First-principles data

According to DFT-r2SCAN, CaKSbI6 (11-20) in P312, #149 (thickness t = 11.8 Å) has a surface energy of 0.18 J m⁻². According to DFT-PBEsol, Cu2NiCo in P3m1, #156 has a near-Fermi-level density of states (DOS, window half-width ≈ 0.4 eV) of 0.769 states/eV per atom, a DOS spin polarization near EF of -33.33 % and a maximum spin magnetic moment on a single atom of 1.675 μ_B. At the HSE12+SOC level, V2BiYO8 (100) in I-4m2, #119 (thickness t = 3.6 Å) (remark: doubtful: it includes the strain energy of another functional's geometry) shows a surface energy of 0.47 J m⁻². According to DFT-PBEsol, the (10-10) surface of Y2Fe3Al in P63/mmc (13.4 Å film) has an electron work function of 3.00 eV. According to DFT-PBEsol, a (010) thin film of CaO3 (≈9 Å thick, O → S substitution at the outermost O sites) has an IP of 6.04 eV. At the DFT-r2SCAN level, the (010) surface of K2TlBr3 in Immm (13.1 Å film) shows an electron affinity of 1.41 eV. According to rMS-RPBEl, lanthanum replacing yttrium (La_Y) in RhYSb in F-43m, #216 (on 1 of 8 sublattice sites) has a near-Fermi-level density of states (DOS, window half-width ≈ 0.4 eV) of 0.903 states/eV per atom. According to DFT-PBEsol, neutral oxygen in an interstitial position (O_i) in TiHfGe in P4/nmm, #129 (24-atom supercell, referenced to the pure elements) has a formation energy of -4.48 eV. At the r²SCAN+D3(BJ) level, neutral antisite lanthanum on the calcium sublattice (La_Ca) in LaCa2N2 in R-3m, #166 (35 atoms/cell) shows a near-Fermi-level density of states (DOS, window half-width ≈ 0.4 eV) of 0.210 states/eV per atom. According to r²SCAN+rVV10, Re2Hf13Te10 in C2/m, #12 (middle dopant–dopant configuration) has a minimum Re–Re separation of 3.666 Å. At the r²SCAN+SOC level, Ga2Ti2Hf (100) in P4/mbm, #127 (thickness t = 7.2 Å) shows an electron work function of 4.02 eV. According to r²SCAN+D4, the (001) surface of LaGa3 in C2/m (20.8 Å film) has a surface energy of 1.16 J m⁻². At the DFT-r2SCAN level, a neutral Zr vacancy (site 2 of 2) in Zr2TiMoC4 in R3m (32-atom cell, from the pure elements) shows a formation energy of 7.60 eV. At the DFT-r2SCAN level, the (11-20) surface of CoNi2Cu in R-3m (4.9 Å film) shows a near-Fermi-level density of states (DOS, window half-width ≈ 0.2 eV) of 0.798 states/eV per atom, a DOS spin polarization near EF of -62.24 % and a maximum spin magnetic moment on a single atom of 2.112 μ_B. At the PBEsol+DMFT level, neutral antisite lead on the copper sublattice (Pb_Cu) in PbCuF6 in P-1, #2 (32 atoms/cell) shows a largest local d moment surviving at long times in the paramagnet of 0.955 μ_B and a largest instantaneous d-electron local moment of 0.987 μ_B. At the r²SCAN+D3(BJ) level, a neutral S-on-W antisite in WSnS4 in P-3m1 (48-atom cell) shows an average outward displacement of the defect's nearest neighbors of 0.130 Å and a maximum displacement of a host atom from its unrelaxed position of 0.203 Å. According to DFT-r2SCAN, AlZr4 (001) in I4/m, #87 (thickness t = 4.2 Å) has an electron work function of 3.31 eV. According to BEEF-vdW, NiPS in Pca21, #29 (remark: doubtful: it includes the strain energy of another functional's geometry) has a ΔHf of -0.34 eV atom⁻¹. According to AM05, Mg2Sc3Ag in P4/mmm has a theoretical band gap of 0.00 eV. According to DFT-PBEsol, neutral antisite palladium on the selenium sublattice (Pd_Se) (3-fold site) in a sheet of Pd2Se3 (20 atoms/cell) (remark: doubtful) has an IP of 4.68 eV. At the DFT-r2SCAN level, CrRbSe2 in R3m, #160 shows a K0 of 48 GPa. According to PET-OMAD-S (machine-learned potential), a neutral indium-site vacancy (V_In) (site 2 of 4) in In7AsSb6 in I-4m2, #119 (28-atom supercell, referenced to the pure elements) has a formation energy of 2.17 eV. At the PET-OMat-S (machine-learned potential) level, MgLaCu2Al in I-4m2 shows a mean atomic volume of 20.0 Å³/atom. At the DFT-HSE06 level, In3ZnBa in I4mm, #107 (remark: doubtful: it includes the strain energy of another functional's geometry) shows a ΔHf of -0.43 eV atom⁻¹.